{"formula": "BaTi2HfO6", "sg": "R32", "case": "at 9 GPa", "xc": "PBEsol", "density of states N(E) averaged over approximately EF ± 0.2 eV [states/eV per atom]": 0.455, "spin polarization near the Fermi level [%]": 21.15, "largest single-site spin moment (m_max) [Bohr magnetons]": 0.429}
{"formula": "vulcanite CuTe", "sg": "Pmmn", "xc": "rVV10", "density of states N(E) averaged over approximately EF ± 0.2 eV [states/eV per atom]": 0.349, "mean carrier speed at the Fermi energy [10⁵ m/s]": 7.374}
{"formula": "WGe2", "sg": "I4/mmm, tetragonal", "xc": "PBE", "density of states N(E) averaged over approximately EF ± 0.2 eV [states/eV per atom]": 0.311, "mean carrier speed at the Fermi energy [10⁵ m/s]": 4.661}
{"formula": "Sr2PbSnO6", "sg": "P4/mmm, tetragonal", "xc": "PBE", "remark": "doubtful", "density of states N(E) averaged over approximately EF ± 0.2 eV [states/eV per atom]": 0.027}
{"formula": "Pd3Ni3GeSi2", "sg": "P-6", "case": "+1% biaxial strain in the (0001) plane", "xc": "PBEsol", "density of states N(E) averaged over approximately EF ± 0.2 eV [states/eV per atom]": 0.267}
{"formula": "YGa2", "sg": "P6/mmm", "xc": "vdW-DF2", "density of states N(E) averaged over approximately EF ± 0.2 eV [states/eV per atom]": 0.429, "mean carrier speed at the Fermi energy [10⁵ m/s]": 5.935}
{"formula": "AgCuO2", "sg": "C2/m, monoclinic", "case": "-1% biaxial strain in the (001) plane", "xc": "PBE+rVV10L", "density of states N(E) averaged over approximately EF ± 0.2 eV [states/eV per atom]": 0.340, "mean carrier speed at the Fermi energy [10⁵ m/s]": 2.117, "E_strained − E_unstrained [meV atom⁻¹]": 1.201, "average of the two in-plane principal stresses (tension taken as positive) [GPa]": -1.346}
{"formula": "TaVN2", "sg": "P3m1, trigonal", "case": "at 3 GPa", "xc": "PBE", "density of states N(E) averaged over approximately EF ± 0.2 eV [states/eV per atom]": 0.421, "mean carrier speed at the Fermi energy [10⁵ m/s]": 2.559}